* RbCo3O6(0 1 0) (C2/m), 12.6 Å thick layer: HSE06 hybrid DFT (remark: doubtful) work function 5.77 eV
* FeRh5Ga4 (P4/mmm), (110) surface, 8.4 Å film: HSEsol work function 4.92 eV
* Hf2MoRu (P4/mmm), (110) surface, 6.8 Å film: HSE06 hybrid DFT work function 4.32 eV
* ordered Zr0.8Ti0.2N(1 1 0) (I4/m), 5.0 Å thick layer: r²SCAN+SOC work function 2.59 eV
* BaSr2Ga2Si2, (010) film, about 12 Å thick (on the ordered crystal's own axes), with Ca for the outermost Ba: r2SCAN meta-GGA work function 3.46 eV
* WReTe4 (P-1), two-dimensional structure, 2 layers thick: DFT-LDA work function 4.61 eV
* CaPtGe(0 0 1) (P21/c), 13.9 Å thick layer: r2SCAN meta-GGA work function 3.81 eV
* FeIr2Rh (I4/mmm), (100) surface, 5.7 Å film: r2SCAN meta-GGA work function 5.02 eV